With r2SCAN, we obtain for Cu_Ga in GaAl3P4 (space group P-43m) (ordered alloy) a minimum Cu–P interatomic distance in charge state +1 of 2.32 angstrom, an off-center displacement of Cu (charge state +1) of 0.00 angstrom, a minimum Cu–P interatomic distance in charge state 0 of 2.29 angstrom, an off-center displacement of Cu (charge state 0) of 0.08 angstrom, a minimum Cu–P interatomic distance in charge state -1 of 2.31 angstrom and an off-center displacement of Cu (charge state -1) of 0.01 angstrom.
Calculations on Cu_In in InAl3P4 (space group P-43m) (ordered alloy) with r2SCAN (remark: this charge state isn't settled) yield a minimum Cu–P interatomic distance in charge state +1 of 2.33 angstrom, an off-center displacement of Cu (charge state +1) of 0.01 angstrom, a minimum Cu–P interatomic distance in charge state 0 of 2.30 angstrom and an off-center displacement of Cu (charge state 0) of 0.09 angstrom.